{"formula": "cubic NaSi", "sg": "P-43n, cubic", "xc": "r2SCAN, of the electrons alone, at long wavelengths", "refr. index": 2.814, "linear birefringence": 0.000}
{"formula": "trigonal BaZnO2", "sg": "P3221, trigonal", "xc": "HSE", "calculated minimum direct band gap [eV]": 4.00, "theoretical density [g/cm3]": 5.79, "E_compound − E_competing phases [meV/atom]": -16}
{"formula": "monoclinic ordered NbBr2.5Cl1.5", "sg": "Cc, monoclinic", "case": "spin polarization neglected", "xc": "r2SCAN+D4", "calculated minimum direct band gap [eV]": 0.72}
{"formula": "cubic Mg2PdAg", "sg": "Fm-3m, cubic", "xc": "GGA-PBE", "magnetic moment per atom [μ_B/atom]": 0.00}